Computed values

alpha-Ge, Ru on a lattice site (Ru_Ge), at the measured lattice, charge 0, atom: Ge with 1 Ru at 2.37 Å and 3 Ge at 2.46 to 2.47 Å, 2.4 Å from the defect by DFT (r2SCAN) => Bader charge of Ge (ground state) 0.08 e, change in the Bader charge of Ge (from the perfect crystal) 0.08 e